Computed values

dissociative electron attachment to gas-phase CF2Cl yielding CF2⁻ + Cl; r2SCAN-D4//ωB97X-D3(BJ) (remark: not checked against measurements); thermodynamic threshold (T = 0 K): 2.03 eV
dissociative attachment (e + TeF → Te + F⁻, gas phase); CCSD(T)//ωB97X-D3(BJ) (remark: not checked against measurements); thermodynamic threshold (T = 0 K): 0.13 eV
gas-phase DEA channel Ir(CO)3(NO) + e⁻ → Ir(CO)3⁻ + NO; PBE0-D3(BJ)//ωB97X-D3(BJ) (remark: not checked against measurements); thermodynamic threshold (T = 0 K): -0.55 eV
dissociative ionization of gas-phase SnHBr2 by electron impact to give SnHBr⁺ + Br + 2e⁻; ωB97M-V//ωB97X-D3(BJ) (remark: not checked against measurements); thermodynamic threshold (T = 0 K): 10.80 eV
the gas-phase ion-pair formation e⁻ + Mo(CO)2(PF3) → Mo(CO)(PF3)⁻ + CO⁺ + e⁻; ωB97M-V//ωB97X-D3(BJ) (remark: not checked against measurements); thermodynamic threshold (T = 0 K): 15.31 eV
gas-phase dissociative electron attachment e⁻ + GeMeCl2 → GeCl2 + CH3⁻; CCSD(T)//ωB97X-D3(BJ) (remark: not checked against measurements); thermodynamic threshold (T = 0 K): 1.20 eV
dissociative electron attachment to gas-phase BBr2 yielding BBr⁻ + Br; CCSD(T)//ωB97X-D3(BJ) (remark: not checked against measurements); thermodynamic threshold (T = 0 K): 2.45 eV
gas-phase dissociative electron attachment e⁻ + SiCpF2 → SiCpF + F⁻; PBE0-D3(BJ)//ωB97X-D3(BJ) (remark: not checked against measurements); thermodynamic threshold (T = 0 K): 1.03 eV